DFT results

compound & system & functional & remark & O 1s core-level binding energy shift relative to the O average in the defect-free film [eV] \\
\hline
InGaZnO$_4$ in the amorphous phase & O atom (of a hydroxyl; neighbours Ga at 1.89 Å (which has 4 O), Ga at 1.92 Å (4 O); H at 1.003 Å; 1.0 Å from the defect) at interstitial H (charge -1; as a hydroxyl; nearest metals Ga at 2.3 Å, In at 2.4 Å, Ga at 2.4 Å, Ga at 2.6 Å and In at 3.0 Å) & LAK ΔSCF on r²SCAN geometries & a learned potential made the glass; metals trap two of the electrons, and in HSE06 such forms are almost never as stable as charge +1; includes a lasting rearrangement of the glass; without the cell's charged background, about 0.2 eV higher per unit of positive charge & 1.74 \\